DFT results

[r2SCAN+D3(BJ)-ATM+SOC] Bi2Sc6SbS3 (#12), +0.8% uniaxial deformation along [010]: DOS near E_F (about ±0.4 eV) = 0.483 states/eV per atom, elastic strain energy = 0.482 meV atom⁻¹, longitudinal stress in uniaxial tension (+) or compression (−) = 0.859 GPa